Computed values

Compound; Space group; Method; Imaginary part of the interband dielectric function at 0.5 eV; Imaginary part of the interband dielectric function at 0.75 eV; Imaginary part of the interband dielectric function at 1 eV; Imaginary part of the interband dielectric function at 1.25 eV; Imaginary part of the interband dielectric function at 1.5 eV; Imaginary part of the interband dielectric function at 2 eV
tetragonal ordered Zr1.5Ti0.5Pd; No. 99; r2SCAN; 32; 45; 44; 34; 37; 29